Calculated properties

La4AsN3 (Pm-3m, no. 221) by LAK (remark: doubtful: it includes the strain energy of another functional's geometry) -> energy of mixing from LaN and LaAs in the Fm-3m structure 344.5 meV/atom
La2AsN (P4/mmm, no. 123) by LAK (remark: doubtful: it includes the strain energy of another functional's geometry) -> energy of mixing from LaN and LaAs in the Fm-3m structure 391.2 meV/atom